DFT results

We ran harmonic transition-state theory on optB88-vdW//rev-vdW-DF2 on the reaction C6H6* + O* → cyclo[CCHCHCHCHCH]* + OH* on Ru(0001) (remark: the same calculation in rev-vdW-DF2 missed its lab check on barriers) and found that its log10 k$_{fwd}$ (s⁻¹ per site, unit coverages) at 200 °C is -5.8, its log10 k$_{fwd}$ (s⁻¹ per site, unit coverages) at 300 °C is -2.5, its log10 k$_{fwd}$ (s⁻¹ per site, unit coverages) at 400 °C is -0.2 and its log10 of the reverse rate constant in s⁻¹ at 300 °C, per site at unit coverages is 6.3.
When the reaction Mo(CO)6 → Mo(CO)5* + CO on wurtzite-type CoO(0001) surface with a bridging OH coverage of 5.7 nm⁻² (model of the native oxide of Co) (surface cell area 1.40 nm², p = 10 Pa) is calculated with transition-state theory on r2SCAN+rVV10 (remark: this method missed its lab check on sticking probabilities), the Arrhenius activation energy of the reaction from the adsorbed state at 250 °C is 0.83 eV, the log10 of the first-order pre-exponential factor for reaction of the adsorbed species in s⁻¹ at 250 °C is 11.8, the log10 of the forward rate constant from the adsorbed state (s⁻¹) at 250 °C is 3.9, the base-10 logarithm of the reverse rate coefficient in s⁻¹ at 250 °C is 9.4 and the log10 of the reaction probability at 250 °C is -7.8.
When tris(cyclopentadienyl)lanthanum adsorbed on clean (110) surface of tungsten (slab cell with a surface area of 1.13 nm²) is calculated with r2SCAN+rVV10 (remark: crowded by its periodic images; the adsorbed molecule has a nearly broken bond), the dipole moment change per cell upon adsorption (positive end outward = positive) is 0.71 e Å, the Δφ on adsorption is -1.14 eV, the zero-point energy correction to the adsorption energy is -0.14 eV and the entropy change on adsorption (harmonic approximation, 250 °C, 1 bar) is -223 J/(mol K).
We ran ωB97M-V//r2SCAN+rVV10 on the reaction O-GaEt2* + H2O → O-GaEt(OH)* + C2H6 (co-reactant's ligand exchange; following O-H* + GaEt3 → O-GaEt2* + C2H6; the grafted Ga is bonded to one O and one OH of the surface) on hydroxylated wurtzite ZnO(0001), with 5.6 bridging OH per nm² (1.08 nm² cell) (remark: not checked against measurements; the polar slab has an unscreened field) and found that its adsorption energy prior to reaction, negative for binding is -1.31 eV, its E(separated products) − E(separated reactants) is -0.97 eV, its overall reaction energy at the best site found, separated reactants to separated products is -1.16 eV, its reaction energy excluding product desorption (separated reactants to adsorbed products) is -1.33 eV and its product desorption energy is 0.36 eV.
We ran transition-state theory on rev-vdW-DF2//r2SCAN+rVV10 on the reaction H2O(g) → OH* + H* (dissociative adsorption; OH goes to the Si atom and H to the C atom) at an atom of a step's edge and a top atom bonded to it (bare Si and bare C) on otherwise H-covered 4H-SiC(000-1) with bilayer steps (2.62 nm² cell) (remark: r2SCAN+rVV10 missed its lab check on barriers) and found that its log10 r (r in s⁻¹ per free site), from the gas phase at 1 Torr and 1100 °C is 4.7, its log10 r (r in s⁻¹ per free site), from the gas phase at 1 Torr and 1350 °C is 4.4 and its log10 r (r in s⁻¹ per free site), from the gas phase at 1 Torr and 1600 °C is 4.2.
We ran LAK with a full core hole on r2SCAN geometries on an O atom (of a hydroxyl; neighbours Ga at 1.84 Å (which has 4 O), In at 2.17 Å (6 O); H at 0.997 Å; 1.0 Å from the defect) at interstitial H (charge +1; as a hydroxyl; nearest metals Zn at 2.4 Å, Ga at 2.4 Å, In at 2.7 Å, Zn at 3.1 Å and In at 3.1 Å) in a-InGaZnO (In:Ga:Zn = 1:3:2) (smeared by 1 eV, energy axis anchored to the peak position measured for ZnO) (remark: not checked against measurements; a learned potential made the glass) and found that its O K-edge σ$_{abs}$ at peak 1 of 3 is 0.71 Mb, its O K-edge XANES peak height (absolute cross section, 2nd of 3 peaks) is 1.30 Mb and its oxygen K-edge X-ray absorption cross section at peak 3 of 3 is 0.48 Mb.
We ran RPBE on rescaled r2SCAN geometries on a $\mathrm{C_{i}}$ center in RhAl (rhodium aluminide) (space group Pm$\bar{3}$m, no. 221) (p(CH$_{4}$) = p(H$_{2}$) = 1 bar, assuming no compound formation) (remark: not checked against measurements) and found that its common logarithm of the equilibrium C-to-host atom ratio in solid solution at 100 °C is -63.6, its common logarithm of the equilibrium C-to-host atom ratio in solid solution at 400 °C is -32.9 and its common logarithm of the equilibrium C-to-host atom ratio in solid solution at 800 °C is -18.4.
We ran PBE0-D3(BJ)//ωB97X-D3(BJ) on electron ionization of gaseous CF$_{3}$CN with neutral loss of CF$_{3}$ to leave CN⁺ and 2 free electrons (parent molecule: trifluoroacetonitrile) and found that its thermochemical onset at 0 K is 18.76 eV.